Ni2CuAl4 (R3m) by WC => electronic density of states near the Fermi level (within about 0.2 eV) 0.452 states/eV per atom